Calculated properties

According to HISS, an As dangling bond (backed by two Ga and one As) with O in place of the As near the interface of Al2O3 on As-terminated GaAs(001) (1.2 Å from interface 2 on the GaAs side, bottom As-terminated GaAs(001) surface in contact with Al2O3) (remark: one site in one model; shallow levels aren't counted; the defect moves or rebonds away from this site; a nearby site is lower; a lower state of another sort isn't counted; includes a wider rearrangement of the stack) has a preferred charge state in the p-type limit (Fermi level at the GaAs VBM) of 1 e and a stable charge state at the CBM of GaAs of -2 e.
According to TASK, an H interstitial near the interface of fully strained In0.5Ga0.5P on GaAs(001) (depth 5.3 Å in In0.5Ga0.5P from interface 1, P-bonded (1) at charge +1, Ga-bonded (1) at charge -1) (remark: one site in one model; shallow levels aren't counted; its depth differs with its charge) has a preferred charge state in the p-type limit (Fermi level at the GaAs VBM) of 1 e and a stable charge state at the CBM of GaAs of -1 e.
According to DFT-HSE06, an As dangling bond backed by three Ga, with the As replaced by O, near the HfO2/GaAs(110) interface (in GaAs, 1.1 Å from interface 2 (lower (110) face of GaAs, against HfO2)) (remark: one site in one model; shallow levels aren't counted; the defect moves or rebonds away from this site; includes a wider rearrangement of the stack) has a preferred charge state in the p-type limit (Fermi level at the GaAs VBM) of 0.00 e and a stable charge state at the CBM of GaAs of -2 e.
At the HISS level, an As vacancy near the interface of pseudomorphic Al0.25Ga0.75As on GaAs(001) (9.2 Å from interface 1 on the GaAs side, site with 4 Ga neighbors) (remark: one site in one model; shallow levels aren't counted; the defect moves or rebonds away from this site) shows a preferred charge state in the p-type limit (Fermi level at the GaAs VBM) of 3 e and a stable charge state at the CBM of GaAs of -3 e.